First-principles data

crystal, symmetry, functional, remark, energy of formation [eV/atom], experiment
orthorhombic sodium lanthanum zirconium oxide NaLaZr2O6, #44, WC, doubtful: it includes the strain energy of another functional's geometry, -3.26, -
orthorhombic Zr2CSi, #59, DFT (LDA), doubtful: it includes the strain energy of another functional's geometry, -0.70, -
antarcticite (CaH12O6Cl2), -, LAK, doubtful: it includes the strain energy of another functional's geometry, -1.34, "formation enthalpy = -623.15 kcal/mol (single crystal, 298 K)"
Sr2HfTiO6, I4/m, DFT (LDA), -, -3.62, -
orthorhombic ruthenium palladium silicide RuPdSi2, #31, DFT-PBE, -, -0.61, -
α-Ge3N4, -, PBE+D3(BJ), doubtful: it includes the strain energy of another functional's geometry, -0.10, Ge3N4 (phase not stated): formation enthalpy = -0.0973 eV/atom (298 K)
monoclinic Ga2NAs, #6, DFT (LDA), doubtful: it includes the strain energy of another functional's geometry, -0.21, -
rhombohedral ordered Sc0.5In0.5N, #166, DFT-PBEsol, doubtful: it includes the strain energy of another functional's geometry, -0.96, -
monoclinic magnesium zinc oxide MgZn5O6, #8, MACE-MPA-0 (machine-learned potential), -, -1.77, -
LaAgOSe, P3m1, SevenNet-l3i5+D3(BJ) (machine-learned potential), -, -1.68, -
tetragonal nickel rhenium oxide Ni2ReO6, #136, PBE+U, -, -1.52, -
orthorhombic MgPb2S2Se, #44, DFT-PBEsol, -, -0.78, -